{"compound": "GaInCa2PN", "space_group": "Imm2, orthorhombic", "method": "r²SCAN", "nearest-neighbor distance averaged over P atoms [Å]": 2.344}
{"compound": "Ti2Ba2PN3", "space_group": "Imma, orthorhombic", "method": "r²SCAN", "nearest-neighbor distance averaged over P atoms [Å]": 2.364}
{"compound": "ZnCPN", "space_group": "Fdd2", "method": "HSE", "nearest-neighbor distance averaged over P atoms [Å]": 1.666}
{"compound": "Al2B4As3PSb2", "space_group": "Cm", "method": "HSE", "nearest-neighbor distance averaged over P atoms [Å]": 1.979, "nearest-neighbor distance averaged over As atoms [Å]": 2.164}
{"compound": "HgFr4AsP", "space_group": "P21/m, monoclinic", "method": "HSE", "nearest-neighbor distance averaged over P atoms [Å]": 2.398, "nearest-neighbor distance averaged over As atoms [Å]": 2.503}